Calculated properties

At the PET-OMat-S (machine-learned potential) level, tetragonal CoLaGeP [P4/nmm, #129] shows a bulk modulus B of 84 GPa.